{"formula": "clean RuAl(110)", "case": "ordered monolayer of the phosphonic acid C11H25O3P (R-PO(OH)2 → RPO3H* + ½ H2, R = undecyl), coverage 3.19 molecules nm⁻², 2 per surface cell", "xc": "rev-vdW-DF2", "remark": "r2SCAN+rVV10's magnetism here may be an artefact", "gauche defect count of the molecular tails [per cell]": 0, "average number of bonds to the surface [per molecule]": 3, "average adsorbate–substrate bond length d(O–Al) [Å]": 1.95, "average adsorbate–substrate bond length d(O–Ru) [Å]": 2.43}